[r²SCAN+U] AlLiMg4O10V4 [P2_1/m, no. 11]: heat of formation = -2.66 eV/atom